Calculated properties

Task: estimate the DFT-r2SCAN result for Cu3Mo2O9 (Pnma).
Answer: calculated E_g (direct) 1.17 eV

Q: What does HSEsol give for Cs2SbBrCl5 (I41/amd)?
A: The calculated E_g (direct) is 0.73 eV, the mass density is 3.70 g/cm³ and the E_compound − E_competing phases is 2 meV atom⁻¹.